With DFT-r2SCAN, we obtain for a Zn atom (bonded to 4 O and 1 H; to 4 O without the defect; 1.74 Å from the defect) at interstitial H (charge -1; as H on metal; nearest metals Zn at 1.6 Å, Zn at 1.7 Å, Zn at 3.0 Å, Ga at 3.1 Å and Zn at 3.2 Å) in am-InGaZnO4 (remark: such values missed their lab check; a learned potential made the glass; usually not the lowest form at this charge) a quadrupole coupling C_Q of ⁶⁷Zn of 32.6 MHz and a field-gradient asymmetry η of 0.89.
Calculations on the Au_Si-Sb_Si complex in diamond cubic Si (spin magnetic moments of 2 and 1 μB in charge states 0 and -1, respectively) with DD-r2SCAN (remark: the spin is unsure; such values missed their lab check) yield an emission width at 0 K (electron capture at charge 0) of 0.10 eV and an emission width at 0 K (hole capture at charge -1) of 0.11 eV.